Computed values

r²SCAN predicts that IrThTe (Imm2) has a formation energy from the elements of -0.96 eV per atom.
vdW-DF3-opt2 gives NbHg2F6 (C2/m) (non-spin-polarized) a formation energy from the elements of -2.47 eV per atom.
r²SCAN predicts that InCuGe2P4 (I-4) has a formation energy from the elements of -0.20 eV per atom.
r2SCAN+rVV10 predicts that La2SI (R-3m) has a formation energy from the elements of -1.85 eV per atom.
r²SCAN gives OsTcB2 (P-6m2) a formation energy from the elements of -0.31 eV per atom.
GGA-PBEsol gives Al2FeCs (P4/nmm) a formation energy from the elements of 0.01 eV per atom.
r²SCAN gives Ac2MgZrO6 (P21/c) a formation energy from the elements of -3.59 eV per atom.
r²SCAN gives Tl2Pt (I4/mcm) a formation energy from the elements of -0.11 eV per atom.
r²SCAN gives FeSi-type AlPd a formation energy from the elements of -0.93 eV per atom. In the lab, AlPd (phase not stated) shows a formation enthalpy of -0.95 eV/atom.
r2SCAN+rVV10 predicts that PdHg2 (I4/mmm) has a formation energy from the elements of -0.11 eV per atom.
r²SCAN gives Ru2CaAs2 (I4/mmm) a formation energy from the elements of -0.74 eV per atom.
r²SCAN gives Ga2O3 (Pbcn) a formation energy from the elements of -2.01 eV per atom. When Ga2O3 (C2/m) is measured, the formation enthalpy is -255.8 kcal/mol (298 K, combustion).
r²SCAN gives TiO4Se (P-1) a formation energy from the elements of -1.98 eV per atom.
r²SCAN predicts that ScSbO3 (R3m) has a formation energy from the elements of -2.56 eV per atom.
r²SCAN gives Re2TcSi2 (I4/mmm) a formation energy from the elements of -0.32 eV per atom.
r2SCAN+rVV10 predicts that Pb2LiCsTe3 (R3m) has a formation energy from the elements of -0.80 eV per atom.
r2SCAN+rVV10 gives Bi5Hg2Li5 (P4mm) a formation energy from the elements of -0.30 eV per atom.
r2SCAN+rVV10 predicts that ThBeN2 (I-42d) has a formation energy from the elements of -1.19 eV per atom.
r2SCAN+rVV10 predicts that Sr2AgPH2 (P63/mmc) has a formation energy from the elements of -0.74 eV per atom.
rev-vdW-DF2 predicts that Cu2CsS2 (Pnnm) has a formation energy from the elements of -0.62 eV per atom.
r2SCAN+rVV10 predicts that potassium iodide (Cmcm) has a formation energy from the elements of -1.66 eV per atom. In experiments on KI (Fm-3m), the formation enthalpy is -78.88 kcal/mol, or -1.71 eV/atom (298 K).
r²SCAN gives AgSiF5 (I-4) a formation energy from the elements of -2.74 eV per atom.
r2SCAN+rVV10 predicts that SnZnPt (F-43m) has a formation energy from the elements of -0.48 eV per atom.
r2SCAN+rVV10 gives GaInMgTe4 (I-4) a formation energy from the elements of -0.58 eV per atom.